DFT results

1. Ta monomer on monolayer WS2: rev-vdW-DF2 (remark: the same calculation in r2SCAN+rVV10 missed its lab check on barriers; a closer site of lower spin may have been missed; the adatom is metastable, as it's lower once it enters or rearranges the surface) hopping diffusion barrier in the easiest direction 0.761 eV
2. Ga adatom on bare MgO(100): rev-vdW-DF2 (remark: the same calculation in r2SCAN+rVV10 missed its lab check on barriers) hopping diffusion barrier in the easiest direction 0.067 eV
3. lone Co adatom on 3% biaxially compressed Au(111): r2SCAN+rVV10 (remark: not checked against measurements) hopping diffusion barrier in the easiest direction 0.037 eV
4. Au/Ru(0001) (single adatom, 3% biaxial tensile strain): RPBE (remark: not checked against measurements) hopping diffusion barrier in the easiest direction 0.097 eV
5. adsorbed Na monomer on fully F-capped Si(111) (one F per topmost Si): r2SCAN+rVV10 (remark: this method missed its lab check on barriers; may depend on the cell and k-mesh; an idealized termination) hopping diffusion barrier in the easiest direction 0.199 eV
6. a single P adatom on Pt(111): PBEsol (remark: the same calculation in r2SCAN+rVV10 missed its lab check on barriers) hopping diffusion barrier in the easiest direction 0.529 eV
7. lone Co adatom on two epitaxial Rh monolayers strained to the in-plane lattice of the underlying Ir(111): r2SCAN+rVV10 (remark: not checked against measurements; the program warned about an electronic state; the slab's magnetism may be an artefact; the added element's arrangement is assumed) hopping diffusion barrier in the easiest direction 0.181 eV
8. Ga monomer on monolayer MoTe2: r2SCAN+rVV10 (remark: this method missed its lab check on barriers) hopping diffusion barrier in the easiest direction 0.253 eV
9. single Na atom adsorbed on W(110): RPBE (remark: the same calculation in r2SCAN+rVV10 missed its lab check on barriers) hopping diffusion barrier in the easiest direction 0.047 eV
10. single Sn atom adsorbed on Cu(111): RPBE (remark: the same calculation in r2SCAN+rVV10 missed its lab check on barriers) hopping diffusion barrier in the easiest direction 0.044 eV
11. a single P adatom on bare AlN(10-10): r2SCAN+rVV10 (remark: this method missed its lab check on barriers; the search for paths was incomplete; assumes that the spin changes freely along the path) hopping diffusion barrier in the easiest direction 1.318 eV
12. a single Fe adatom on monolayer h-BN: r2SCAN+rVV10 (remark: this method missed its lab check on barriers) hopping diffusion barrier in the easiest direction 0.015 eV
13. single Au atom adsorbed on Rh(110): r2SCAN+rVV10 (remark: this method missed its lab check on barriers; the slab's magnetism may be an artefact) hopping diffusion barrier in the easiest direction 0.550 eV, hopping diffusion barrier in the second easiest direction 1.095 eV, barrier for exchange with a surface atom 0.876 eV
14. single Ni atom adsorbed on Os(0001): PBEsol (remark: the same calculation in r2SCAN+rVV10 missed its lab check on barriers) hopping diffusion barrier in the easiest direction 0.349 eV
15. lone Ni adatom on 1.5% biaxially compressed Al(111): RPBE (remark: not checked against measurements) hopping diffusion barrier in the easiest direction 0.051 eV, barrier for exchange with a surface atom 0.456 eV
16. single manganese atom on the TiN(111) surface capped by a full NH monolayer at the lattice sites of the next nitrogen layer: RPBE (remark: the same calculation in r2SCAN+rVV10 missed its lab check on barriers; functionals disagree on its spin; an idealized termination) hopping diffusion barrier in the easiest direction 0.594 eV